1. melt-quenched amorphous InGaZnO4 (quench rate 270 K/ps), Zn atom (bonded to 4 O; 3.75 Å from the defect) at an O vacancy holding two H (charge +2; as one H on metal and a hydroxyl; the missing O was bonded to 2 In and 1 Ga; nearest metals Ga at 1.8 Å, In at 2.4 Å, Zn at 2.9 Å, In at 3.0 Å and In at 3.7 Å): HSE06 on r2SCAN geometries (remark: such values missed their lab check; a learned potential made the glass) quadrupole coupling C_Q of ⁶⁷Zn -12.9 MHz
2. a single Co adatom on Cu(100) under 3% of biaxial tension: r2SCAN+rVV10 (remark: this method missed its lab check on metal adatoms) adsorption energy from the free atom (negative if bound) -3.478 eV
3. cod adsorbed on Al/Ir-terminated IrAl(110), cod: 1,5-cyclooctadiene: RPBE//rev-vdW-DF2 (remark: the same calculation in rev-vdW-DF2 missed its lab check) adsorption energy (negative if bound) -0.12 eV, formation energy (against CH4(g) and H2(g)) 9.17 eV
4. amorphous SiO2 with 4.1 OH groups/nm², C atom (in a molecule with no bond to the surface; bonded to 2 H, C and Si) of intact adsorbed (3-aminopropyl)triethoxysilane, θ = 0.69 nm⁻²: r2SCAN ΔSCF on r2SCAN+rVV10 geometries (remark: its lab check passed, but had no case like this; one small patch, and a learned potential made the glass; the surface is metastable, as it has a lower form) core-level C 1s binding energy (from the vacuum level of the adsorbate-free surface, calibrated to one measured line) 290.06 eV